First-principles data

ZrCl3 adsorbed on Si-terminated ZrSi2(021) (axes c < a < b) / rev-vdW-DF2 / ΔZPE of adsorption 0.03 eV / net Bader charge of the adsorbate -0.08 e / work-function difference between the surface with and without the adsorbate, one adsorbate per 0.92 nm² 0.33 eV / highest harmonic wavenumber of the adsorbate 372 cm-1
gas-phase dissociative electron attachment e⁻ + EtPO3H2 → CH3CHP(O)(OH)2⁻ + H, parent molecule: ethylphosphonic acid / CCSD(T)//ωB97X-D3(BJ) (remark: not checked against measurements) / thermodynamic threshold energy at 0 K 2.65 eV
reaction Rh(C2H4)2(Cp)* + H* → Rh(C2H4)2* + CpH* on Rh(111) / rev-vdW-DF2 (remark: this method puts whole depositions too far uphill) / reaction energy for separately adsorbed reactants and products -1.26 eV
the reaction CHNH2* → CNH2* + H* on N/Ti-terminated TiN(100) / rev-vdW-DF2 / transition-state C–H bond length for the bond being broken 2.03 Å / TS imaginary mode frequency with a frozen slab (absolute value) 456 cm-1 / net Bader charge of the adsorbate at the transition state -0.28 e / zero-point energy contribution to the forward activation barrier -0.18 eV
paratellurite (tellurium dioxide), Znᵢ center, with the pure elements as reservoirs / rev-vdW-DF2 with HSE06 band edges (remark: a lower state may be missing; not checked against measurements) / defect formation energy at mid-gap 0.07 eV / most stable charge state with the Fermi level at midgap 2 e
amorphous SiO₂ surface at a coverage of 4.1 OH per nm², Cl atom (in C3H7ClSi; bonded to Si; accepting an H bond from O) of the adsorbed product of the step O-H* + O-Si(nPr)Cl2* → (O)2Si(nPr)Cl* + HCl (earlier: Si(nPr)Cl3 binds at O-H and loses Cl as HCl), coverage 0.69 per nm² / r2SCAN+rVV10 (remark: one small patch, and a learned potential made the glass; the surface is metastable, as it has a lower form; the product may have lower forms) / Cl–Si bond length 2.05 Å / d(H···A) of the H-bond accepted from O 2.40 Å / Δz above the uppermost heavy atom of the adsorbate-free surface 1.2 Å
bis(1-dimethylamino-2-methyl-2-propoxo)germanium adsorbed on hydroxylated α-Al2O3(0001), with 15.3 bridging OH per nm², coverage 0.73 per nm², intact / rev-vdW-DF2//r2SCAN+rVV10 (remark: not checked against measurements) / adsorption energy (negative if bound) -1.11 eV
the gas-phase reaction Ti(NEt2)4 + H2S → Ti(NEt2)3(SH) + HNEt2 / transition-state theory on ωB97M(2)//PBE0-D3(BJ) (remark: not checked against measurements; the barrier from the reactants' complex may be much higher) / common logarithm of the pseudo-unimolecular rate constant in s⁻¹ at 200 °C with the co-reactant at 100 Pa 0.7 / common logarithm of the pseudo-unimolecular rate constant in s⁻¹ at 300 °C with the co-reactant at 100 Pa 0.9 / common logarithm of the pseudo-unimolecular rate constant in s⁻¹ at 400 °C with the co-reactant at 100 Pa 1.0
Ti–Sb pair (neutral atoms, isolated), lowest electronic state found, head-on collision, by centre-of-mass energy / scalar-relativistic MP2 (remark: not checked against measurements; less sure, as one determinant describes the pair poorly) / closest-approach distance at 1 eV 2.051 Å / closest-approach distance at 3 eV 1.903 Å / closest-approach distance at 10 eV 1.673 Å / closest-approach distance at 30 eV 1.423 Å / closest-approach distance at 3000 eV 0.423 Å
gas-phase dissociation FeCpMe(CO)⁺ → FeMe(CO)⁺ + Cp / ωB97M-V//ωB97X-D3(BJ) (remark: not checked against measurements; a ground state's spin is unsure) / D(0 K) 3.07 eV
TiCl₄ on AlN(10-10) with NH₂ on all top Al sites and H on all top N sites, one per site, coverage 1.08 per nm², intact / r2SCAN+rVV10 / net Bader charge of the adsorbate -0.24 e / change in vacuum level on adsorption 2.01 eV
polar Pca2₁ HfO₂ containing Sm on 12.5% of cation sites together with compensating O-site vacancies on 3.12% of O sites, stress-free, one quasi-random Hf28Sm4O62 cell, uniform polarization reversal with oxygen crossing the cation planes, through Pbcm / r2SCAN+rVV10 (remark: not checked against measurements) / polarisation switching barrier 176.5 meV per formula unit / total energy change on polarization reversal with the dopant configuration frozen 27.9 meV per formula unit / spontaneous polarisation along c, taken as half the switched charge 69.1 μC/cm²
pristine wurtzite ZnO(10-10), top Zn atom (originally bonded to 3 O) carrying 2 acnac (the surface has 2 H on its O atoms; acnac = 4-iminopent-2-en-2-olate), 1.34 nm² cell / r2SCAN+rVV10 (remark: a state may be metastable; crowded by its periodic images) / Bader charge of the Zn atom 1.31 e / total ligand charge from Bader analysis -1.17 e / Δz of the Zn atom (positive outward) 2.18 Å / d_min(Zn–surface) 1.96 Å / number of bonds anchoring the zinc atom to the surface that remain 1
clean W(110) surface, reaction Hf(OtBu)4 → Hf(OtBu)3* + OtBu* (Hf(OtBu)4 = tetrakis(tert-butoxo)hafnium) at a full inhibitor layer of 3-hexyne (bound by hexyne → C6H9* + ½ H2; 3.4 per nm²), 1.48 nm² cell, gas at 10 Pa / transition-state theory on rev-vdW-DF2//r2SCAN+rVV10 (remark: not checked against measurements; a surface atom is drawn up, over an unknown barrier; from a constrained structure, not a true saddle; with estimated vibrations) / log10 of the surface reaction rate constant relative to the adsorbed state, k in s⁻¹, T = 250 °C -42.6
Hf₀.₅Zr₀.₅O₂ in the polar orthorhombic Pca2_1 phase, (001) film at 0% biaxial strain, one quasi-random Hf16Zr16O64 cell, single domain, axis 1 the long one and 3 along the polarization as counted from fluorite / r2SCAN (remark: not checked against measurements) / second-order elastic constant C11 374 GPa / second-order elastic constant C22 403 GPa / second-order elastic constant C33 395 GPa / second-order elastic constant C23 130 GPa / second-order elastic constant C13 108 GPa / second-order elastic constant C12 143 GPa
Al (aluminum) [Fm-3m], free-standing 2.1 nm diameter [111] nanowire, 151 atoms per repeat / PBEsol on rescaled r2SCAN geometries / N(EF) 0.488 states/(eV atom)
SeBr(NH₂) → Se(NH₂) + Br (gas phase) / ωB97M-V//ωB97X-D3(BJ) (remark: not checked against measurements) / bond dissociation energy at 0 K 1.99 eV
BaP₄Pd₂ [I4/mmm], r2SCAN structure / PBEsol / average Fermi velocity 5.33 ×10⁵ m/s
C [Fd-3m], interstitial B / r2SCAN (remark: the spin is unsure; a lower state may be missing) / no. of unpaired electrons for defect charge +1 0.0
sulfur replacing ruthenium at a Σ9 (221)/[1-10] symmetrical tilt grain boundary in RuAl with the CsCl structure, 3.75 solute atoms per nm² / LAK + Landauer transport (remark: the same calculation in r2SCAN missed its lab check on pure metals' clean boundaries; the solute changed the boundary's structure; may not be converged) / RA_doped − RA_clean 0.97 fΩ m² / areal resistance 1.87 fΩ m² / average electron reflection coefficient 72.0 % / area-normalised Landauer conductance, G/A 0.3851 ×10¹⁵ S/m²
Be–Rb pair (neutral atoms, isolated), lowest electronic state found, relative to the separate atoms / scalar-relativistic Hartree-Fock (remark: not checked against measurements) / interaction energy at a separation of 1.4 Å 11.47 eV / interaction energy at a separation of 1.5 Å 8.589 eV / interaction energy at a separation of 1.6 Å 6.646 eV / interaction energy at a separation of 1.8 Å 4.363 eV / interaction energy at a separation of 2 Å 3.143 eV / interaction energy at a separation of 2.2 Å 2.302 eV
anatase TiO₂ (101) (bulk I41/amd, free-standing slab, 4 cation layers), 2×1 cell, with 2 HCl taken up on each face per 39 Å² cell / r2SCAN+rVV10 (remark: not checked against measurements; sensitive to the arrangement of H; the k-mesh can miss a band edge) / ionization energy averaged over both surfaces 8.14 eV / electron affinity χ (two-surface average) 5.66 eV / computed bandgap (counting any surface states) 2.48 eV
a-In–Ga–Zn–O with cation ratio In:Ga:Zn = 4:1:1, O atom (neighbours Zn at 2.04 Å (which has 4 O), In at 2.09 Å (5 O), Ga at 2.11 Å (5 O), In at 2.16 Å (6 O); 2.79 Å from the defect) at interstitial H (charge -1; as H on metal; nearest metals In at 1.9 Å, In at 2.1 Å, In at 2.9 Å, In at 3.0 Å and Zn at 3.4 Å) / LAK on r2SCAN geometries (remark: such values missed their lab check; a learned potential made the glass; usually not the lowest form at this charge) / ¹⁷O C_Q -1.65 MHz / asymmetry ηQ of the quadrupole coupling tensor 0.51
low-density amorphous InGaZnO₄ (4.75 g/cm³), O atom (bonded to 1 In and 3 Zn; 3.31 Å from the defect) at an O vacancy (charge 0; the missing O was bonded to 3 In; nearest metals In at 1.7 Å, In at 1.9 Å, In at 2.0 Å, Zn at 3.1 Å and Zn at 3.4 Å) / LAK on r2SCAN geometries (remark: such values missed their lab check; a learned potential made the glass) / ¹⁷O C_Q 2.56 MHz